Calculated properties

gaseous NbCl4(SH); PBE0-D3(BJ); shortest Nb-Cl distance (centre to ligand): 2.264 Å; longest Nb-Cl distance (centre to ligand): 2.306 Å; Nb-S distance (centre to ligand): 2.367 Å; intrinsic atomic orbital charge on the central Nb: 1.22 e; Bader charge on the central Nb: 2.34 e
gaseous NbCl4(OiPr); PBE0-D3(BJ); shortest Nb-Cl distance (centre to ligand): 2.277 Å; longest Nb-Cl distance (centre to ligand): 2.335 Å; Nb-O distance (centre to ligand): 1.828 Å; intrinsic atomic orbital charge on the central Nb: 1.38 e; Bader charge on the central Nb: 2.52 e
gaseous NbCl4(NCO)⁻, doublet, anion of: tetrachloro(isocyanato)niobium; ωB97X-D3(BJ); shortest Nb-Cl distance (center to ligand): 2.321 Å; longest Nb-Cl distance (center to ligand): 2.402 Å; Nb-N distance: 2.001 Å; smallest Cl-Nb-Cl angle: 91 degrees; largest Cl-Nb-Cl angle: 176 degrees; smallest Cl-Nb-N angle: 88 degrees